Computed values

amorphous Ga2O3, one H2 molecule by r2SCAN+rVV10 (remark: not checked against measurements; a learned potential made the glass; for the intact gas, which may also react with the glass; in some cells a lower site may be missing) -> solution energy at the most stable site (relative to the free gas, negative if bound, median of 5 cells) 0.06 eV, dissolution energy at the most favorable site including zero-point energy (referenced to the free gas, negative for binding, median across 5 cells) 0.19 eV
hydrogenated amorphous carbon (a-C:H) with 36% H (modelled as C96H54), one H2 molecule by r2SCAN on r2SCAN+rVV10 geometries (remark: not checked against measurements; the glass is a bond-switching model) -> solution energy at the most stable site (relative to the free gas, negative if bound, median of 5 cells) -0.03 eV
SiOCN glass (H atomic fraction 11%, model stoichiometry Si$_{40}$O$_{40}$N$_{18}$C$_{10}$H$_{14}$), one N2 molecule by PBE0-D3(BJ) on r2SCAN+rVV10 geometries (remark: not checked against measurements; the glass is a bond-switching model; for the intact gas, which may also react with the glass) -> solution energy at the most stable site (relative to the free gas, negative if bound, median of 5 cells) -0.32 eV
organosilicate glass (SiCOH) with one methyl group to each Si (modelled as Si22C22O33H66), one triplet O2 molecule by PBE0-D3(BJ) on r2SCAN+rVV10 geometries (remark: not checked against measurements; the glass is a bond-switching model; the search can miss sites where the gas takes an electron or reacts) -> solution energy at the most stable site (relative to the free gas, negative if bound, median of 5 cells) -0.16 eV
hydrogenated a-SiC containing 42 atom % H (Si$_{40}$C$_{44}$H$_{60}$ supercell), one Cl2 molecule by PBE0-D3(BJ) on r2SCAN+rVV10 geometries (remark: not checked against measurements; the glass is a bond-switching model; for the intact gas, which may also react with the glass) -> solution energy at the most stable site (relative to the free gas, negative if bound, median of 3 cells) -0.17 eV
non-crystalline Al$_2$O$_3$, one Ar atom by PBE0-D3(BJ) on r2SCAN+rVV10 geometries (remark: not checked against measurements; a learned potential made the glass; in some cells counted from a lower form of the glass) -> solution energy at the most stable site (relative to the free gas, negative if bound, median of 5 cells) 1.13 eV
organosilicate glass (SiCOH) with 25% of its bridges as Si-CH$_2$-Si (Si$_{32}$C$_{16}$O$_{48}$H$_{32}$ model), one Ne atom by PBE0-D3(BJ) on r2SCAN+rVV10 geometries (remark: not checked against measurements; the glass is a bond-switching model) -> solution energy at the most stable site (relative to the free gas, negative if bound, median of 5 cells) -0.06 eV
non-crystalline AlN, one H2O molecule by r2SCAN+rVV10 (remark: not checked against measurements; a learned potential made the glass; for the intact gas, which may also react with the glass) -> solution energy at the most stable site (relative to the free gas, negative if bound, median of 5 cells) 0.69 eV, dissolution energy at the most favorable site including zero-point energy (referenced to the free gas, negative for binding, median across 5 cells) 0.76 eV